Computed values

At the DFT (r2SCAN) level, the substitutional Ta-F pair (both on Cu sites) in cubic Cu (copper) [Fm-3m] (108-site cell, d = 4.18 Å (sites 3.57 Å apart), no host neighbours in common) (remark: this method missed its lab check on indium's pairs in Cu and Ag; the interaction reaches far, so further shells and periodic images may matter) shows a binding energy (positive if they attract) of -0.041 eV.
At the HSE06 ΔSCF on r2SCAN+rVV10 geometries level, an O atom (in C9H24N3O3Zr; bonded to H and O) of the adsorbed product of the step O-Zr(NEtMe)3* + O3 → O-Zr(NEtMe)2(NMeCHMe-OOOH)* (earlier: Zr(NEtMe)4 binds at O-H and loses NEtMe as HNEtMe) on hydroxylated α-cristobalite SiO2(101) (single silanols, 4.9 OH/nm²) (adsorbed at a surface density of 0.61 × 10¹⁴ per cm²) (remark: its lab check passed, but had no case like this; the product may have lower forms; less sure, as electrons probably drifted into a level that the hole pulls down) shows a core-level O 1s binding energy (from the vacuum level of the adsorbate-free surface, calibrated to one measured line) of 539.62 eV and a core-level O 1s binding-energy shift (relative to the substrate's own line) of 1.67 eV.
According to r2SCAN ΔSCF on r2SCAN+rVV10 geometries, an Al atom (in C4H10AlO; bonded to O and C, and to 2 O of the surface) of the adsorbed product of the step O-H* + AlMe2(OiPr) → O-AlMe(OiPr)* + CH4 on hydroxyl-covered hexagonal La2O3(0001) bearing 10.0 OH groups per square nanometer (adsorbed at a surface density of 0.83 × 10¹⁴ per cm²) (remark: not checked against measurements; one of several forms of this termination; the surface is metastable, as it has a lower form; the product may have lower forms) has an initial-state part of the Al 2p3/2 shift (relative to Al bonded to O and 2 C in gaseous AlMe2(OiPr)) of -1.43 eV.
At the hybrid DFT (HSE06) level, Al on N's site in wurtzite AlN [P63mc] (net spin 1 μB at charge +3 and 0 μB at charge +2, in a metastable form at charge +2) (remark: one charge is never the lowest (negative U); such values missed their lab check) shows an emission width at 0 K (electron capture at charge +3) of 0.52 eV and an emission width at 0 K (hole capture at charge +2) of 0.52 eV.
According to HSE06 on r2SCAN+rVV10 geometries, Hf0.5Zr0.5O2:(Mg,Ta) in the polar Pca2₁ phase, on 3.12% and 6.25% of cation sites respectively (zero external stress, single Zr15Hf14Ta2MgO64 SQS cell, concerted ferroelectric switching by O migration across the cation layers via Pbcm) (remark: not checked against measurements) has a switching barrier of 175.7 meV per formula unit.
At the DFT (r2SCAN) level, an O atom (neighbours In at 2.10 Å (which has 6 O), In at 2.11 Å (6 O), Zn at 2.14 Å (5 O), In at 2.18 Å (4 O); 2.85 Å from the defect) at an O vacancy holding one H (charge 0; as H on metal; the missing O was bonded to 2 In and 1 Zn; nearest metals In at 2.1 Å, In at 2.2 Å, Zn at 2.8 Å, In at 3.5 Å and Zn at 3.7 Å) in amorphous In-Zn oxide (In:Zn = 2:1) (remark: not checked against measurements; a learned potential made the glass; it may ionize in a larger cell; this form is never the stable one in HSE06) shows an isotropic ¹⁷O hyperfine coupling of -76.0 MHz, a principal ¹⁷O hyperfine value (smallest in size) of -65.0 MHz, a principal ¹⁷O hyperfine value (middle in size) of -65.0 MHz and a principal ¹⁷O hyperfine value (largest in size) of -99.0 MHz.
At the HSE06 ΔSCF on r2SCAN geometries level, the nearest metal to an H on metal at an O vacancy holding one H (charge -1; with two electrons trapped on metals) in amorphous form of InGaZnO4 (remark: not checked against measurements; a learned potential made the glass; without the cell's charged background, about 0.2 eV higher per unit of positive charge; some sites may ionize in a larger cell; some sites include a lasting rearrangement of the glass; most sites are probably less stable than at charge +1) shows a core-level Zn 2p binding-energy shift (relative to its element's mean in the defect-free film, mean over 24 sites where that is Zn) of 0.01 eV, a core-level Zn 2p binding-energy shift (relative to its element's mean in the defect-free film, lowest of 24 sites where that is Zn) of -0.55 eV, a core-level Zn 2p binding-energy shift (relative to its element's mean in the defect-free film, highest of 24 sites where that is Zn) of 0.53 eV, a core-level Zn 2p binding-energy shift (relative to its element's mean in the defect-free film, mean over the 16 sites where it's bonded to 3 O and 1 H) of 0.09 eV and a core-level Zn 2p binding-energy shift (relative to its element's mean in the defect-free film, mean over the 7 sites where it's bonded to 4 O and 1 H) of -0.15 eV.
According to r2SCAN ΔSCF, the (Zn_{Ga}–N_{As}) defect complex in zinc-blende gallium(III) arsenide (charge -1, atom: N with 3 Ga at 2.02 Å and 1 Zn at 2.12 Å, part of the defect) (remark: such values missed their lab check; one k-point can split like atoms by about 0.3 eV) has a core-level N 1s binding-energy shift (relative to N on As's site at charge 0) of -0.51 eV, an initial-state part of the N 1s shift (relative to N on As's site at charge 0) of -0.60 eV and a final-state (screening) part of the N 1s shift (relative to N on As's site at charge 0) of 0.09 eV.
At the HSE06 on r2SCAN geometries level, an In atom (bonded to 6 O at 2.10 to 2.32 Å) in amorphous form of In2O3 (quenched sample no. 5, free of defects) (remark: such values missed their lab check, which had only other elements; a learned potential made the glass) shows a quadrupole coupling C_Q of ¹¹⁵In of -139 MHz.
According to DFT (r2SCAN), cubic CaO (calcia) [Fm-3m] (under [110] uniaxial tensile stress) has a distance between the Ca-O neighbours that the load stretches most (at 12.5% tensile strain) of 2.533 Å and a distance between the Ca-O neighbours that the load stretches most (at 15% tensile strain) of 2.565 Å.
At the ωB97M-V/C-PCM//B3LYP-D4 level, the aqueous cleavage of the Zn-O bond of Zn(OH)(H2O)2-OIn(OH)2(H2O) (a cluster model of an oxide of In, Ga, Zn or Sn, such as IGZO or ITO) by HF with H3O⁺ (3 further explicit waters, etchant at 1 mol/L, its parts already together, a path on which the metal first binds the new group) (remark: this method missed its lab check; the metal has fewer neighbors than in many solids, so may react far more easily than its film; the metal may hold too few waters; ωB97M-V's barriers on metals are below measured ones; forms with a further bridge, which can be much lower, were left out) shows a Gibbs energy barrier at 25 °C (largest rise from the reactants or any minimum reached first) of 37.7 kJ/mol and a log10 of the Eyring rate per bond in s⁻¹ (25 °C, 1 mol/L of preassociated etchant) of 6.2.
According to PBEsol on HSE06 geometries, an O vacancy (charge 0; 5.5 Å into the amorphous InGaZn4O7 from the interface; nearest its centre are Zn at 1.8 Å, Zn at 1.8 Å and In at 1.9 Å) in a stack of all-amorphous HfO2-on-InGaZn4O7 stack (remark: atoms' shifts narrowly missed their lab check; one small model of the interface) has an initial-state O 1s binding-energy shift caused by the defect (mean over 2 atoms 3.3 Å from the defect's centre, the lower in value of 2 sorts there) of 0.06 eV, an initial-state O 1s binding-energy shift caused by the defect (one atom 3.3 Å from the defect's centre, the higher in value of 2 sorts there) of 0.13 eV, an initial-state O 1s binding-energy shift caused by the defect (mean over 2 atoms 3.4 Å from the defect's centre, the lower in value of 2 sorts there) of -0.07 eV, an initial-state O 1s binding-energy shift caused by the defect (one atom 3.4 Å from the defect's centre, the higher in value of 2 sorts there) of 0.09 eV, an initial-state Zn 2p binding-energy shift caused by the defect (one atom 3.4 Å from the defect's centre) of 0.03 eV and an initial-state O 1s binding-energy shift caused by the defect (mean over 2 atoms 3.5 Å from the defect's centre) of -0.01 eV.
At the r2SCAN molecular dynamics level, the recoil ejection of Hf from the surface of fluorinated monoclinic HfO2(001) with 7.6 bridging F per nm² (kick 50° from the outward normal at a random open azimuth to the Hf atom, which has 4 Hf-O and 2 Hf-F bonds to the surface and lies 1.13 Å below the highest atom, 1.06 nm² cell at 0 K, one trajectory after a recoil of 36.23 eV) (remark: may be off, as the trajectory didn't conserve energy well) shows a gain in potential energy (at 117.59 fs) of 15.92 eV, a gain in potential energy (at 152.63 fs) of 17.75 eV and a gain in potential energy (at 193.41 fs) of 17.77 eV.
According to DFT (r2SCAN), Ar solute at the (10-11)[1-210] symmetrical tilt grain boundary in hcp Ru (replacing Ru at the most compressed boundary site, coverage of one solute atom per 0.66 nm²) (remark: this method missed its lab check) has a segregation energy from a substitutional site in bulk Ru (negative if bound) of -0.48 eV.
At the PBEsol on HSE06 geometries level, interstitial H (charge +1; 5.8 Å into the amorphous HfO2 from the interface; nearest its centre are H at 0.0 Å, O at 1.0 Å and O at 1.7 Å) in a stack of all-amorphous HfO2-on-SiO2 stack (remark: atoms' shifts narrowly missed their lab check; one small model of the interface) shows an initial-state Hf 4f binding-energy shift caused by the defect (one atom 2.9 Å from the defect's centre) of 0.14 eV, an initial-state O 1s binding-energy shift caused by the defect (one atom 3.0 Å from the defect's centre) of 0.14 eV, an initial-state O 1s binding-energy shift caused by the defect (one atom 3.1 Å from the defect's centre) of 0.12 eV, an initial-state Hf 4f binding-energy shift caused by the defect (one atom 3.3 Å from the defect's centre, the lower in value of 2 sorts there) of 0.11 eV, an initial-state Hf 4f binding-energy shift caused by the defect (one atom 3.3 Å from the defect's centre, the higher in value of 2 sorts there) of 0.19 eV and an initial-state O 1s binding-energy shift caused by the defect (one atom 3.3 Å from the defect's centre) of 0.13 eV.
According to HISS, the (H_{i}–F_{N}) defect complex in wurtzite gallium(III) nitride [P63mc] (total magnetization (μB): 0 for q = +3, 1 for q = +2) (remark: one charge is never the lowest (negative U); the pair isn't bound at some charges; one vibration describes it poorly; such barriers missed their lab check, and real ones can be far lower) has a classical capture barrier from the configuration-coordinate curves (hole capture at charge +2) of 0.76 eV.
At the DFT (r2SCAN) level, Cu substituting for Ir at the metastable form of the coincidence interface of IrAl(110) with O-terminated α-quartz SiO2(0001) (solute coverage 1 atom per 1.27 nm², 10:6 coincidence cell, 0° rotation, SiO2 strained 1.4% and -0.6%) (remark: not checked against measurements; an idealized interface, with no sites tried inside the SiO2; the partner has distorted; the clean interface may be only metastable; the host has moments that may be an artifact) shows a segregation energy from a substitutional site in bulk IrAl (negative if bound) (most stable site) of -2.21 eV.
According to RPBE//r2SCAN+rVV10, the etch reaction PdCl2(s) + Hhfac(g) → PdCl(hfac)(g) + HCl(g) of bulk PdCl2 [Pnnm] (remark: only r2SCAN+rVV10 has a lab check's verdict) has an overall reaction energy per atom removed of 1.25 eV.
At the transition-state theory with Eckart tunneling on CCSD(T)//ωB97X-D3(BJ) level, the reaction of SiH2ClN(CH3)2 with HCl to form SiHCl2N(CH3)2 and H2 in the gas phase (remark: the same calculation in ωB97M-V missed its lab check on rates) shows a log10 of the rate constant in cm³ molecule⁻¹ s⁻¹ (100 °C, high-pressure limit) of -32.8, a log10 of the rate constant in cm³ molecule⁻¹ s⁻¹ (200 °C, high-pressure limit) of -28.6, a log10 of the rate constant in cm³ molecule⁻¹ s⁻¹ (300 °C, high-pressure limit) of -25.8 and a log10 of the rate constant in cm³ molecule⁻¹ s⁻¹ (400 °C, high-pressure limit) of -23.8.
At the hybrid DFT (HSE06) level, the (Sn_{Si}–S_{Si}) defect complex in diamond cubic elemental silicon [Fd-3m] (ground-state structure at each charge state q) shows a lowest principal value of the elastic dipole (positive if it expands the crystal) (charge +1, Fermi level at the valence band top) of 5.0 eV, a middle principal value of the elastic dipole (positive if it expands the crystal) (charge +1, Fermi level at the valence band top) of 7.4 eV and a highest principal value of the elastic dipole (positive if it expands the crystal) (charge +1, Fermi level at the valence band top) of 7.4 eV.
According to HSE06 (partly with r2SCAN force constants) + T-matrix and Boltzmann transport, Fe_{i} in cubic boron nitride (charge state -1, 1 unpaired electron, free-carrier scattering neglected, defect concentration 1 × 10²⁰ cm⁻³) (remark: the same calculation in r2SCAN missed its lab check on dopants that give free carriers; the defect's scattering is probably a little low; leaves out scattering by the defect's spin or reorientation; may not be converged in the phonon mesh; from a small supercell, whose images affect the defect strongly) has a lattice thermal conductivity at 300 K (with only the defect's force-constant change, as if it had no mass) of 305 W/(m K).
According to rev-vdW-DF2, the surface reaction CH3CH_ads → CH3C_ads + H_ads on single-crystal Rh(100) (remark: not checked against measurements) has a reaction energy (each species adsorbed separately) of -0.81 eV.
At the hybrid DFT (HSE06) level, the (N_{O}–Mg_{Al}) defect complex in theta-aluminium oxide (charge +1, spin 1/2, on the O site with 3 Al at a mean 1.83 Å and the Al site with 6 O at a mean 1.93 Å, about C1 symmetry, nucleus: Al with 3 O at 1.72 to 1.76 Å and 1 N at 1.91 Å, 1.91 Å from the atom with the most spin) (remark: the isotropic part lacks core polarization) shows a principal ²⁷Al hyperfine value (smallest in size) of -21.9 MHz, a principal ²⁷Al hyperfine value (middle in size) of -25.8 MHz and a principal ²⁷Al hyperfine value (largest in size) of -26.3 MHz.
At the rev-vdW-DF2 level, the dissociation of adsorbed HI into adsorbed H and I on Mo(110) with 2.7 preadsorbed CH2CHCH2 per nm² (1.12 nm² of surface per periodic cell) shows a I-H distance in the transition state (breaking bond) of 1.90 Å, a magnitude of the transition state's imaginary frequency (rigid slab) of 445 cm-1, a net Bader charge on the adsorbate in the transition state of -0.33 e and a zero-point correction to the forward barrier of -0.04 eV.